Simulation summary

formula	symmetry	system	theory	remark	result
monoclinic HfO2	P2_1/c	complex formed by H at an interstitial site and La at the Hf position (H_i–La_Hf), charge +1, spin 1/2, about C1 symmetry, nucleus: O with 1 O at 2.09 Å and 4 Hf at 2.20 to 2.47 Å, 2.09 Å from the atom with the most spin	r2SCAN on HSE06 geometries	-	nuclear quadrupole coupling constant of ¹⁷O -6.51 MHz; site spin magnetisation (Voronoi-cell integration) 0.427 electrons
α-quartz SiO2	P3221	Cu on Si's site, charge -1, spin 1, about C2 symmetry, nucleus: O with 2 Si at 1.60 to 1.62 Å, 4.33 Å from the atom with the most spin, mean of 2 alike	r2SCAN on HSE06 geometries	-	nuclear quadrupole coupling constant of ¹⁷O -5.18 MHz; site spin magnetisation (Voronoi-cell integration) 0.010 electrons
alpha-Al2O3	R-3c	vacancy of O, charge +1, spin 1/2, about C2 symmetry, nucleus: O with 4 Al at 1.86 to 2.00 Å, 1.93 Å from the atom with the most spin, mean of 2 alike	r2SCAN on HSE06 geometries	-	nuclear quadrupole coupling constant of ¹⁷O 1.79 MHz; site spin magnetisation (Voronoi-cell integration) 0.033 electrons
InGaZnO4	P2/m	Hf on In's site next to interstitial O, Ga and Zn ordered in rows, charge +2, spin 1/2, on the In site with 6 O at a mean 2.19 Å, about Cs symmetry, nucleus: O with 1 O at 1.32 Å, 1 Ga at 2.22 Å and 1 Hf at 2.30 Å, part of the defect and with the most spin	HSE	the sign means little, as η is near 1	nuclear quadrupole coupling constant of ¹⁷O 13.4 MHz; asymmetry parameter η 0.94
ZrHfO4	Pc	Cu at the Hf position (Cu_Hf), polar orthorhombic phase, Hf and Zr in alternate (001) planes, charge 0, spin 3/2, about C1 symmetry, nucleus: O with 1 Cu at 2.01 Å, 1 Hf at 2.04 Å and 1 Zr at 2.16 Å, 2.01 Å from the atom with the most spin	r2SCAN on HSE06 geometries	a lower, rearranged state exists	nuclear quadrupole coupling constant of ¹⁷O -4.02 MHz; site spin magnetisation (Voronoi-cell integration) 0.219 electrons